Q: What does HSE06 give for Ga$_2$Se$_2$Te [Cc]?
A: The computed largest spacing between adjacent energy levels near the Fermi level is 2.063 eV and the computed occupied-unoccupied gap is 2.063 eV.